With r2SCAN meta-GGA, we obtain for the (10$\bar{1}$) face of Nb-W-Ir-Pt compound Nb$_{3}$WIr$_{2}$Pt$_{6}$ in C2 a work function of 4.97 eV.
Calculations on Cr$_{5}$CoSi$_{2}$ (chromium cobalt silicide) in P$\bar{4}$m2 with r2SCAN meta-GGA yield a density of 6.91 g/cm³, an energy above competing phases of 136 meV/atom, a cohesive energy of 4.02 eV/atom and a states at Fermi level of 0.83 per eV per atom.
With DFT (PBEsol), we obtain for Ti2IrSn in I4/mmm a formation energy of -0.56 eV per atom.
Calculations on AlNb3O6 in P6322 with r2SCAN meta-GGA yield a volume of 11.0 Å³ per atom.
Calculations on Zr3Sn in I4/mmm with r2SCAN meta-GGA yield a net magnetic moment of 0.00 μB per atom.
Calculations on NaNbSeS in P63mc with HSE06 hybrid DFT yield a theoretical least direct gap of 1.70 eV and a theoretical band gap with spin-orbit coupling of 1.04 eV.
Calculations on P$_{40}$Si$_{3}$Sr$_{21}$Zn$_{41}$ in P3 with LAK yield a formation energy of -0.79 eV per atom.
With r2SCAN meta-GGA, we obtain for Al$_{3}$B$_{12}$Co$_{26}$InLiNdNi$_{14}$ in R3m a formation energy of -0.21 eV per atom.
With r2SCAN meta-GGA, we obtain for Sc$_{9}$GaN$_{9}$ (scandium gallium nitride) in P4/mmm (remark: the magnetic order is undecided) a net magnetic moment of 0.01 μB per atom.
Calculations on Cs2AuH2 in P21/m with r2SCAN+rVV10 yield a volume of 30.8 Å³ per atom.
Calculations on Zr$_{2}$TiSe$_{2}$ (zirconium titanium selenide) in I4/mmm with r2SCAN+rVV10 yield a largest atomic moment of 0.99 μB, a magnetisation of 0.00 T, a size of the spin polarisation at Fermi level of 0.00 % and a lead of parallel spins over the best other order of -47 meV per magnetic atom.
With r2SCAN+rVV10, we obtain for Li$_{7}$BiTe$_{2}$ (lithium bismuth telluride) in Immm a density of 4.01 g/cm³, an energy above competing phases of 37 meV/atom and a cohesive energy of 2.81 eV/atom.
Calculations on CuNbMo$_{2}$Se$_{6}$ (copper niobium molybdenum selenide) in P6$_{3}$/mcm with HSE06 hybrid DFT yield a theoretical band gap of 0.96 eV.
With r2SCAN meta-GGA, we obtain for the (111) L12 Al$_{3}$Li surface a work function of 3.99 eV.
With r2SCAN meta-GGA, we obtain for LaPd$_{5}$Sb (lanthanum palladium antimonide) in R$\bar{3}$ a net magnetic moment of 0.00 μB per atom.
Calculations on He at an interstitial site (He$_{\mathrm{i}}$) in RbBaHf$_{6}$N$_{9}$ (rubidium barium hafnium nitride) in P312 with r2SCAN meta-GGA yield a binding energy of one added He atom of -0.12 eV, a volume that one added He atom takes up of 0.6 Å³ and a change of the cell's net moment with one He atom added of 0.00 μB.
Calculations on the (411) surface of La2AlRhO6 in Pmc21 with r2SCAN meta-GGA yield a surface energy of 1.48 J/m².
Calculations on the (11$\bar{1}$) Ag$_{8}$Ga$_{7}$Mg$_{16}$PS$_{31}$Sn surface in Cm with r2SCAN meta-GGA yield a surface energy of 0.57 J/m².
With r2SCAN+rVV10, we obtain for Zr$_{2}$S (zirconium sulfide) in P6$_{3}$/mmc a net magnetic moment of 0.00 μB per atom.
Calculations on the (100) surface of FeGaO3 in C2/m with r2SCAN meta-GGA yield an ionization potential of 5.99 eV.
With r2SCAN meta-GGA, we obtain for AsInO$_{6}$Si in P$\bar{3}$1c a density of 5.81 g/cm³, an energy above competing phases of 21 meV/atom and a cohesive energy of 5.05 eV/atom.
Calculations on the Ba-Ag-Sn compound Ba$_{12}$Ag$_{6}$Sn in Im$\bar{3}$ with r2SCAN+rVV10 yield a density of 5.21 g/cm³ and a cohesive energy of 2.83 eV/atom.
Calculations on the Sr-Ga compound Sr$_{2}$Ga in Pnma with r2SCAN meta-GGA yield a shear modulus of 11 GPa and a Young's modulus of 29 GPa.
Calculations on GeH$_{16}$S$_{16}$Zn$_{7}$ in C2 with r2SCAN meta-GGA yield a shear modulus of 8 GPa and a Young's modulus of 20 GPa.
With r2SCAN meta-GGA, we obtain for an O7PbSm2Zr(201) slab in P4122 (remark: may be polar) a surface energy of 1.23 J/m².
With HSE06 hybrid DFT, we obtain for AlPSeZn in Pmn2$_{1}$ a theoretical band gap of 3.09 eV.
Calculations on Cr$_{3}$N$_{4}$ (chromium nitride) in P$\bar{3}$m1 with r2SCAN meta-GGA yield a density of 5.86 g/cm³, an energy above competing phases of 198 meV/atom, a cohesive energy of 4.77 eV/atom and a states at Fermi level of 0.34 per eV per atom.
With r2SCAN meta-GGA, we obtain for the (113) surface of ScPd5Sn in P4/mmm a work function of 4.54 eV.
With r2SCAN meta-GGA, we obtain for the Sc-Co-Ru compound ScCoRu in P4$_{1}$22 a theoretical band gap of 0.00 eV.
With r2SCAN meta-GGA, we obtain for the (001) surface of Ti3Hg2B4 in Immm a work function of 4.09 eV.
With RPBE, we obtain for the (101) face of La-Ni-Zn compound LaNiZn in Pnma an adsorption energy of H by RPBE of -0.68 eV, an adsorption energy of N by RPBE of -0.95 eV and an adsorption energy of H less that of N by RPBE of 0.27 eV.
Calculations on Ni$_{3}$Al$_{2}$Si (nickel aluminum silicide) in P4/mmm with r2SCAN meta-GGA yield a net magnetic moment of 0.00 μB per atom.